Calculated properties

ωB97X-D3(BJ) predicts that gaseous Ir(NMe2)3⁻ (doublet, anion of: tris(dimethylamido)iridium) has a Hirshfeld charge of the iridium atom of 0.07 e, a net Hirshfeld charge of each dimethylamido group of -0.36 e, a Hirshfeld N_α − N_β for the Ir atom of 0.68, a Hirshfeld spin population per dimethylamido ligand (lowest value) of 0.04 and a max Hirshfeld ρ_spin (one NMe2 ligand) of 0.14.
ωB97X-D3(BJ) gives gaseous Ir(CO)(PH3)⁻ (singlet, anion of: carbonyl(phosphine)iridium) a Hirshfeld charge of the iridium atom of -0.46 e, a sum of Hirshfeld atomic charges over the CO ligand of -0.38 e and a Hirshfeld (stockholder) charge on the phosphane ligand of -0.16 e.
ωB97X-D3(BJ) predicts that gaseous Ir(C5Me5)(cod)⁺ (doublet, cation of: (1,5-cyclooctadiene)(pentamethylcyclopentadienyl)iridium) has a Hirshfeld charge of the iridium atom of 0.26 e, a Hirshfeld charge on the pentamethylcyclopentadienyl ligand of 0.47 e, a Hirshfeld charge on the 1,5-cyclooctadiene ligand of 0.28 e, a Hirshfeld N_α − N_β for the Ir atom of 0.42, a Hirshfeld spin population on the pentamethylcyclopentadienyl ligand of 0.30 and a Hirshfeld spin population on the 1,5-cyclooctadiene ligand of 0.28.
ωB97X-D3(BJ) gives gaseous Ir(acac)(CO)⁺ (doublet, cation of: (acetylacetonato)(carbonyl)iridium) a Hirshfeld charge of the iridium atom of 0.58 e, a Hirshfeld partial charge on the acetylacetonate (acac) group of 0.25 e, a sum of Hirshfeld atomic charges over the CO ligand of 0.18 e, a Hirshfeld N_α − N_β for the Ir atom of 0.98, a Hirshfeld spin population on the acetylacetonato ligand of 0.01 and a Hirshfeld spin population on the carbonyl ligand of 0.00.
ωB97X-D3(BJ) predicts that gaseous Ir(OH)3 (name: trihydroxoiridium) has a Hirshfeld charge of the iridium atom of 0.29 e and a sum of the O and H Hirshfeld charges in each hydroxo ligand of -0.10 e.
ωB97X-D3(BJ) gives gaseous Ir(Me-amd)⁻ (doublet, rearranged, anion of: (N,N'-dimethylacetamidinato)iridium) a Hirshfeld charge of the iridium atom of -0.47 e and a Hirshfeld N_α − N_β for the Ir atom of 0.99.
ωB97X-D3(BJ) predicts that gaseous Ir(acac)(C4H6) (name: (acetylacetonato)(butadiene)iridium) has a Hirshfeld charge of the iridium atom of 0.18 e, a Hirshfeld partial charge on the acetylacetonate (acac) group of -0.14 e and a Hirshfeld charge on the butadiene ligand of -0.03 e.
ωB97X-D3(BJ) gives gaseous IrOCl2⁻ (triplet, anion of: dichlorooxoiridium) a Hirshfeld charge of the iridium atom of 0.09 e, a Hirshfeld charge of the oxygen atom of -0.32 e, a charge on each chlorine atom by Hirshfeld partitioning of -0.39 e, a Hirshfeld N_α − N_β for the Ir atom of 1.19, a Hirshfeld N_α − N_β for the O atom of 0.68 and a Hirshfeld spin population on each Cl atom of 0.07.
ωB97X-D3(BJ) predicts that gaseous IrHCl⁻ (triplet, anion of: chlorohydridoiridium) has a Hirshfeld charge of the iridium atom of -0.34 e, a Hirshfeld charge of the hydrogen atom of -0.19 e, a Hirshfeld charge of the chlorine atom of -0.47 e, a Hirshfeld N_α − N_β for the Ir atom of 1.91, a Hirshfeld N_α − N_β for the H atom of 0.01 and a Hirshfeld N_α − N_β for the Cl atom of 0.07.
ωB97X-D3(BJ) predicts that gaseous IrMeF⁻ (singlet, rearranged, anion of: fluoro(methyl)iridium) (remark: a ground state's spin is unsure) has a Hirshfeld charge of the iridium atom of -0.18 e and a Hirshfeld charge of the fluorine atom of -0.44 e.
ωB97X-D3(BJ) predicts that gaseous Ir(Me-amd)(CO)2⁺ (doublet, cation of: dicarbonyl(N,N'-dimethylacetamidinato)iridium) has a Hirshfeld charge of the iridium atom of 0.16 e, a Hirshfeld charge on the N,N'-dimethylacetamidinato ligand of 0.58 e, a Hirshfeld partial charge on each coordinated CO of 0.13 e, a Hirshfeld N_α − N_β for the Ir atom of 0.32, a Hirshfeld spin population on the N,N'-dimethylacetamidinato ligand of 0.64 and a Hirshfeld-integrated spin density on each CO fragment of 0.02.
ωB97X-D3(BJ) predicts that gaseous Ir(CO)(NH3)⁻ (singlet, anion of: ammine(carbonyl)iridium) has a Hirshfeld charge of the iridium atom of -0.66 e, a sum of Hirshfeld atomic charges over the CO ligand of -0.44 e and a Hirshfeld charge on the NH3 ligand of 0.10 e.
ωB97X-D3(BJ) predicts that gaseous IrCp(C2H4)(CO)⁺ (doublet, cation of: carbonyl(cyclopentadienyl)(ethylene)iridium) has a Hirshfeld charge of the iridium atom of 0.27 e, a Hirshfeld charge of the cyclopentadienyl ligand of 0.42 e, a Hirshfeld fragment charge q(C2H4) of 0.18 e, a sum of Hirshfeld atomic charges over the CO ligand of 0.13 e, a Hirshfeld N_α − N_β for the Ir atom of 0.54 and a total Hirshfeld spin population of the C5H5 fragment of 0.25.
ωB97X-D3(BJ) predicts that gaseous Ir(iPr-amd)(CO)2⁻ (doublet, anion of: dicarbonyl(N,N'-diisopropylacetamidinato)iridium) has a Hirshfeld charge of the iridium atom of -0.03 e, a Hirshfeld charge on the N,N'-diisopropylacetamidinato ligand of -0.41 e, a Hirshfeld partial charge on each coordinated CO of -0.28 e, a Hirshfeld N_α − N_β for the Ir atom of 0.32, a Hirshfeld spin population on the N,N'-diisopropylacetamidinato ligand of 0.17 and a Hirshfeld-integrated spin density on each CO fragment of 0.26.
ωB97X-D3(BJ) predicts that gaseous IrCp(CO)(PMe3) (name: carbonyl(cyclopentadienyl)(trimethylphosphine)iridium) has a Hirshfeld charge of the iridium atom of -0.06 e, a Hirshfeld charge of the cyclopentadienyl ligand of -0.05 e, a sum of Hirshfeld atomic charges over the CO ligand of -0.14 e and a Hirshfeld charge on the trimethylphosphine ligand of 0.25 e.
ωB97X-D3(BJ) gives gaseous IrH⁺ (quartet, cation of: iridium monohydride) a Hirshfeld charge of the iridium atom of 0.93 e, a Hirshfeld charge of the hydrogen atom of 0.07 e, a Hirshfeld N_α − N_β for the Ir atom of 2.96 and a Hirshfeld N_α − N_β for the H atom of 0.04.
ωB97X-D3(BJ) predicts that gaseous IrO2F2⁻ (singlet, anion of: difluorodioxoiridium) has a Hirshfeld charge of the iridium atom of 0.39 e, a charge on each oxygen atom by Hirshfeld partitioning of -0.32 e and a charge on each fluorine atom by Hirshfeld partitioning of -0.37 e.
ωB97X-D3(BJ) gives gaseous IrBr(CO)2⁻ (doublet, anion of: bromodicarbonyliridium) a Hirshfeld charge of the iridium atom of -0.13 e, a Hirshfeld charge of the bromine atom of -0.43 e, a minimum Hirshfeld fragment charge of one carbonyl ligand of -0.23 e, a highest net charge on an individual carbonyl ligand from Hirshfeld population analysis of -0.21 e, a Hirshfeld N_α − N_β for the Ir atom of 0.55 and a Hirshfeld N_α − N_β for the Br atom of 0.09.
ωB97X-D3(BJ) predicts that gaseous IrCp(PMe3)⁻ (doublet, anion of: (cyclopentadienyl)(trimethylphosphine)iridium) has a Hirshfeld charge of the iridium atom of -0.25 e, a Hirshfeld charge of the cyclopentadienyl ligand of -0.53 e, a Hirshfeld charge on the trimethylphosphine ligand of -0.22 e, a Hirshfeld N_α − N_β for the Ir atom of 0.74, a total Hirshfeld spin population of the C5H5 fragment of 0.14 and a net spin population on the trimethylphosphane ligand from Hirshfeld partitioning of 0.12.
ωB97X-D3(BJ) gives gaseous Ir(OMe)3 (name: trimethoxoiridium) a Hirshfeld charge of the iridium atom of 0.32 e and a net Hirshfeld charge per methoxo group of -0.11 e.
ωB97X-D3(BJ) gives gaseous IrCl3Br⁺ (singlet, cation of: bromotrichloroiridium) a Hirshfeld charge of the iridium atom of 0.48 e, a charge on each chlorine atom by Hirshfeld partitioning of 0.11 e and a Hirshfeld charge of the bromine atom of 0.18 e.
ωB97X-D3(BJ) gives gaseous IrCp(cod)⁺ (doublet, cation of: (1,5-cyclooctadiene)(cyclopentadienyl)iridium) a Hirshfeld charge of the iridium atom of 0.28 e, a Hirshfeld charge of the cyclopentadienyl ligand of 0.34 e, a Hirshfeld charge on the 1,5-cyclooctadiene ligand of 0.38 e, a Hirshfeld N_α − N_β for the Ir atom of 0.52, a total Hirshfeld spin population of the C5H5 fragment of 0.24 and a Hirshfeld spin population on the 1,5-cyclooctadiene ligand of 0.24.
ωB97X-D3(BJ) gives gaseous Ir(CO)3(NO)⁺ (doublet, cation of: tricarbonyl(nitrosyl)iridium) a Hirshfeld charge of the iridium atom of 0.13 e, a minimum Hirshfeld fragment charge of one carbonyl ligand of 0.20 e, a highest net charge on an individual carbonyl ligand from Hirshfeld population analysis of 0.22 e, a Hirshfeld charge on the nitrosyl ligand of 0.24 e, a Hirshfeld N_α − N_β for the Ir atom of 0.08 and a lowest net spin N_α − N_β on one CO ligand (Hirshfeld partitioning) of 0.00.
ωB97X-D3(BJ) predicts that gaseous IrO2I⁻ (doublet, anion of: iododioxoiridium) has a Hirshfeld charge of the iridium atom of 0.14 e, a charge on each oxygen atom by Hirshfeld partitioning of -0.42 e, a Hirshfeld charge of the iodine atom of -0.31 e, a Hirshfeld N_α − N_β for the Ir atom of 0.56, a Hirshfeld spin population on each O atom of 0.23 and a Hirshfeld N_α − N_β for the I atom of -0.01.
ωB97X-D3(BJ) gives gaseous IrCl3⁻ (doublet, anion of: iridium trichloride) (remark: a ground state's spin is unsure) a Hirshfeld charge of the iridium atom of 0.01 e, a least positive Hirshfeld partial charge among the chlorine atoms of -0.35 e, a maximum Hirshfeld atomic charge q_max(Cl) of -0.31 e, a Hirshfeld N_α − N_β for the Ir atom of 0.84, a minimum Cl atomic spin population (Hirshfeld) of -0.01 and a maximum Hirshfeld spin population on a single Cl atom of 0.08.
ωB97X-D3(BJ) gives gaseous Ir(dmae)⁺ (doublet, cation of: (2-dimethylaminoethoxo)iridium) a Hirshfeld charge of the iridium atom of 0.46 e, a Hirshfeld charge on the 2-dimethylaminoethoxo ligand of 0.54 e, a Hirshfeld N_α − N_β for the Ir atom of 0.79 and a Hirshfeld spin population on the 2-dimethylaminoethoxo ligand of 0.21.
ωB97X-D3(BJ) predicts that gaseous IrMeF2⁺ (quartet, cation of: difluoro(methyl)iridium) has a Hirshfeld charge of the iridium atom of 0.94 e, a total Hirshfeld charge of the methyl group of 0.26 e, a charge on each fluorine atom by Hirshfeld partitioning of -0.10 e, a Hirshfeld N_α − N_β for the Ir atom of 2.37, a Hirshfeld spin population on CH₃ of 0.04 and a Hirshfeld spin population on each F atom of 0.30.
ωB97X-D3(BJ) predicts that gaseous Ir(NH2)2⁻ (singlet, anion of: diamidoiridium) has a Hirshfeld charge of the iridium atom of -0.45 e and a sum of Hirshfeld atomic charges within each amido ligand of -0.27 e.
ωB97X-D3(BJ) predicts that gaseous IrCp(thf)⁻ (quartet, in loosely held pieces, anion of: (cyclopentadienyl)(tetrahydrofuran)iridium) (remark: a ground state's spin is unsure) has a Hirshfeld charge of the iridium atom of -0.34 e and a Hirshfeld N_α − N_β for the Ir atom of 2.44.
ωB97X-D3(BJ) predicts that gaseous Ir(EtCp)⁻ (quartet, anion of: (ethylcyclopentadienyl)iridium) has a Hirshfeld charge of the iridium atom of -0.43 e, an EtCp ligand charge (Hirshfeld) of -0.57 e, a Hirshfeld N_α − N_β for the Ir atom of 2.53 and a Hirshfeld spin population on the ethylcyclopentadienyl ligand of 0.47.
ωB97X-D3(BJ) gives gaseous Ir(O2CH)3⁺ (doublet, cation of: tris(formato)iridium) a Hirshfeld charge of the iridium atom of 0.69 e, a Hirshfeld charge on each formato ligand of 0.10 e, a Hirshfeld N_α − N_β for the Ir atom of 0.83 and a Hirshfeld spin population on each formato ligand of 0.06.
ωB97X-D3(BJ) predicts that gaseous Ir(iPr-amd)(CO)2 (name: dicarbonyl(N,N'-diisopropylacetamidinato)iridium) has a Hirshfeld charge of the iridium atom of 0.07 e, a Hirshfeld charge on the N,N'-diisopropylacetamidinato ligand of -0.01 e and a Hirshfeld partial charge on each coordinated CO of -0.03 e.